Cu2Mo5Ru (#187) by DFT-HSE06 (remark: doubtful: it includes the strain energy of another functional's geometry) → formation enthalpy 0.51 eV atom⁻¹
BiCaSbB2O7 (#146) by DFT-PBEsol → formation enthalpy -2.14 eV atom⁻¹
CuInOTe (P4/nmm) by DFT-PBEsol → formation enthalpy -0.61 eV atom⁻¹
AuIn (P21/m) by DFT-HSE06 → formation enthalpy -0.23 eV atom⁻¹ [lab value: AuIn (phase not stated): formation enthalpy = -10.8 kcal/mol, or -0.234 eV/atom (298.15 K)]
AlIn6Sb7 (#160) by PET-OMAD-S (machine-learned potential) → formation enthalpy -0.07 eV atom⁻¹
Al2SnNi4Y (#166) by DFT-PBEsol → formation enthalpy -0.44 eV atom⁻¹
SnCdCu2S2Se2 (#1), P1 order with 50% unlike pairs by PET-MAD-S 1.6 (machine-learned potential) → formation enthalpy -0.49 eV atom⁻¹
Pt2TaMg (#225) by AM05 (remark: doubtful: it includes the strain energy of another functional's geometry) → formation enthalpy -0.56 eV atom⁻¹
Ga5Fe2Ba (#71) by SevenNet-0 (machine-learned potential) → formation enthalpy -0.22 eV atom⁻¹
Mg4PbSSe4 (#160) by DFT-PBEsol → formation enthalpy -1.13 eV atom⁻¹
Al3Co2Fe7 (#8) by PET-OMat-S (machine-learned potential) → formation enthalpy -0.20 eV atom⁻¹
TlSe-type In0.5Ga0.5Se (#140), started as P4/ncc by MACE-MPA-0 (machine-learned potential) → formation enthalpy -0.52 eV atom⁻¹
Co4CuSn5 (P4/mmm) by DFT-PBEsol → formation enthalpy 0.13 eV atom⁻¹
UCu2Sn2 (P4/nmm) by PET-OMat-S (machine-learned potential) → formation enthalpy 0.00 eV atom⁻¹
MgYIr4 (F-43m) by DFT-PBEsol → formation enthalpy -0.50 eV atom⁻¹
Fe2CsP2 (#139) by PET-OMat-S (machine-learned potential) → formation enthalpy -0.51 eV atom⁻¹
W8Ta (#139) by DFT-r2SCAN → formation enthalpy -0.05 eV atom⁻¹
CuNi4Nd (#65) by SevenNet-l3i5 (machine-learned potential) → formation enthalpy -0.29 eV atom⁻¹
WMoSeTe3 (P3m1) by rev-vdW-DF2 → formation enthalpy -0.26 eV atom⁻¹
AlRh3Ce2 (#166) by DFT-r2SCAN → formation enthalpy -0.90 eV atom⁻¹
ScSiTe3 (#148) by r2SCAN+D3(BJ) → formation enthalpy -0.81 eV atom⁻¹
Sn2Ni2Np (#139) by DFT (LDA) (remark: doubtful: it includes the strain energy of another functional's geometry) → formation enthalpy 0.19 eV atom⁻¹
Li3Y3AgCuZn (P-6) by optB88-vdW (remark: doubtful: it includes the strain energy of another functional's geometry) → formation enthalpy -0.17 eV atom⁻¹
RuMnV6 (#123) by RPA@r2SCAN → formation enthalpy -0.22 eV atom⁻¹